First-principles data

At the r²SCAN level, tetragonal yttrium tungstate (Y2W3O12) (I4_1/a) shows an E_f of -2.83 eV/atom. Experimentally, Y2W3O12 (Pbcn) has a formation enthalpy of -4740 kJ/mol.
At the r²SCAN level, tetragonal Ba2H3KO4Ti2 (I4/mmm) shows an E_f of -2.00 eV/atom.
At the r²SCAN level, tetragonal ordered ScGa0.5Al2.5 (I4/mmm) shows an E_f of -0.49 eV/atom.
At the r²SCAN level, trigonal Lu-Au-In compound LuAu3In2 (P-3m1) shows an E_f of -0.51 eV/atom.
At the r²SCAN level, trigonal aluminum titanium nitride Al3Ti4N7 (P3m1) shows an E_f of -1.69 eV/atom.
According to r²SCAN, orthorhombic scandium aluminum germanide Sc3Al8Ge (Pmmm) has an E_f of -0.45 eV/atom.
According to r²SCAN, rhombohedral CHf2N3Zr2 (R-3m) has an E_f of -1.71 eV/atom.
According to r²SCAN, rhombohedral Fe2Ir2SiTi2Zn (R-3m) has an E_f of -0.61 eV/atom.
At the HSEsol level, monoclinic magnesium aluminum hafnium nitride MgAl2HfN4 (Pc) shows an E_f of -1.50 eV/atom.
At the r2SCAN+U level, tetragonal lanthanum manganese oxide La2MnO4 (P4_2/ncm) shows an E_f of -3.19 eV/atom.
At the r²SCAN level, orthorhombic yttrium tin selenide Y4Sn2Se5 (Immm) shows an E_f of -1.71 eV/atom.
At the r²SCAN level, monoclinic indium titanium selenide In2TiSe5 (C2/m) shows an E_f of -0.84 eV/atom.
At the r²SCAN level, TaIr (P4/mmm) shows an E_f of -0.65 eV/atom.
According to r²SCAN, tetragonal lanthanum magnesium niobium nitride LaMg2NbN4 (I-42m) has an E_f of -1.28 eV/atom.
According to r2SCAN+rVV10, orthorhombic Cs3SeTe3V (Pnma) has an E_f of -1.07 eV/atom.
At the r²SCAN level, Sc2SbTe (P63/mmc) shows an E_f of -1.27 eV/atom.
At the r2SCAN+rVV10 level, La2PoTe3 (P-4m2) shows an E_f of -1.58 eV/atom.
According to r2SCAN+rVV10, hexagonal nitrogen(III) fluoride (NF3) (P6_3mc) has an E_f of -0.57 eV/atom.
According to r²SCAN, hexagonal BCoO3 (P6_322) has an E_f of -1.79 eV/atom.
At the r²SCAN level, tetragonal Zr-Re compound Zr13Re2 (I4/m) shows an E_f of -0.05 eV/atom.
At the r2SCAN+U level, tetragonal lead molybdenum oxide Pb2MoO4 (P-42_1c) shows an E_f of -1.62 eV/atom.
At the r2SCAN+rVV10 level, orthorhombic Zn7(CN2)6(OH)F (Imm2) shows an E_f of -0.38 eV/atom.
According to r²SCAN, Sc3Zr2N5 (C2/m) has an E_f of -2.13 eV/atom.
At the r²SCAN level, BaB4O7 (Pnma) shows an E_f of -2.81 eV/atom.